First-principles data

## Cd2GeSiO6 (R3), +2.4% uniaxial strain along [0001]
DFT-PBEsol results
static dielectric constant ε0: 14.0

## Fe3Co2Ni7 (Pmmm)
rSCAN results
density of electronic states g(E) within roughly 0.4 eV on either side of the Fermi level: 0.540 states/eV per atom
near-EF spin polarization: -48.08 %
highest spin magnetic moment among all atomic sites: 3.099 μB

## InScS3, atomically thin sheet, using the ScInSe3 cell parameters
DFT-HSE06 results
remark: doubtful
ionization energy: 6.14 eV

## Sn2PtTe6 (P-3m1)
DFT-HSE06 results
calculated band gap Eg: 0.00 eV

## MoW3Si8 (P2/m, monoclinic)
WC results
density of electronic states g(E) within roughly 0.4 eV on either side of the Fermi level: 0.132 states/eV per atom

## HfZr3O8 (I-42m), +1% uniaxial strain along [110]
DFT-PBEsol results
a: 5.073 Å
cell parameter along the c axis: 10.33 Å
crystallographic density Dx: 7.248 g/cm^3
mean NN distance: 2.071 Å
distance from oxygen to the closest atom in its first coordination shell: 2.065 Å
maximum first-shell bond length around oxygen: 2.084 Å

## TiNb3Co8 (P-4m2)
DFT-PBEsol results
cell volume per atom: 12.1 Å3/atom

## Al5Co2MnPtAu (Pm)
PET-OMat-S (machine-learned potential) results
shear modulus (VRH average): 53.32 GPa
VRH Young's modulus: 141.9 GPa
polycrystalline Poisson's ratio ν (Hill average): 0.330
longitudinal sound velocity vl (polycrystalline): 4.935 km s⁻¹
polycrystalline shear wave velocity: 2.484 km s⁻¹
Debye temperature (elastic): 348.7 K

## Al12MoCrTi2 (P4/mmm, tetragonal), uniaxial [100] strain of +0.75%
DFT-r2SCAN results
net spin moment: 0.13 μB/atom

## Pd3Co3FeMn (R-3m, rhombohedral)
DFT-PBEsol results
net spin moment: 1.58 μB/atom

## CuInO (Cmme, orthorhombic)
MACE-MPA-0 (machine-learned potential) results
cell volume per atom: 17.7 Å3/atom

## Al2NP (P-3m1, trigonal)
r2SCAN+rVV10 results
a: 2.977 Å
cell parameter along the c axis: 6.050 Å
crystallographic density Dx: 3.539 g/cm^3
mean NN distance: 2.198 Å